orthorhombic Ag2CrSe2F in Pmmn, orthorhombic | r²SCAN | Cr magnetic moment: 2.94 μB